Simulation summary

We ran r²SCAN with semicore states on a Ga atom (bonded to 4 O at 1.83 to 1.90 Å) in amorphous In-Ga-Zn-O (In:Ga:Zn = 2:3:1) (non-defective cell, melt-quench realization 6) (remark: such values missed their lab check; a learned potential made the glass; the sign means little, as η is near 1) and found that its quadrupole coupling C_Q of ⁷¹Ga is 16.5 MHz.